Computed values

We ran transition-state theory on ωB97M-V//r²SCAN+rVV10 on the reaction Cl* + aniline → NHPh* + HCl on α-cristobalite SiO2(101) with 4.9 Cl per nm² (1.63 nm² cell, gas at 10 Pa) (remark: not checked against measurements) and found that its Arrhenius activation energy for product desorption into the gas phase at 250 °C is 0.21 eV and its log10 of the desorption rate constant of the gaseous product in s⁻¹ at 250 °C is 13.0.

We ran transition-state theory on rev-vdW-DF2//r²SCAN+rVV10 on the reaction O-H* + Hf(NO3)4 → O-Hf(NO3)3* + HNO3 on a-Al$_2$O$_3$ with an OH site density of 7.2 sites/nm² (surface cell area 1.11 nm², p = 10 Pa) (remark: not checked against measurements; one patch of a glass that a learned potential made; other bonds change too; the slab has a lower form) and found that its Arrhenius activation energy for product desorption into the gas phase at 250 °C is 0.43 eV and its log10 of the desorption rate constant of the gaseous product in s⁻¹ at 250 °C is 12.5.

When the reaction O-H* + HfCl4 → O-HfCl3* + HCl on a-HfO$_2$ with an OH site density of 6.7 sites/nm² (surface cell area 1.19 nm², p = 10 Pa) is calculated with transition-state theory on optB88-vdW//r²SCAN+rVV10 (remark: not checked against measurements; one patch of a glass that a learned potential made), the Arrhenius activation energy for product desorption into the gas phase at 250 °C is 0.17 eV and the log10 of the desorption rate constant of the gaseous product in s⁻¹ at 250 °C is 12.6.

When the reaction C6H9* + H2O → hexyne + OH* at a full inhibitor layer of 3-hexyne (bound by hexyne → C6H9* + ½ H2; 3.2 per nm²) on bare Ru(0001) (1.57 nm² cell, gas at 10 Pa) is calculated with transition-state theory on rev-vdW-DF2//r²SCAN+rVV10 (remark: r2SCAN+rVV10 missed its lab check on layers' densities and losses), the Arrhenius activation energy for product desorption into the gas phase at 250 °C is 2.38 eV and the log10 of the desorption rate constant of the gaseous product in s⁻¹ at 250 °C is -3.0.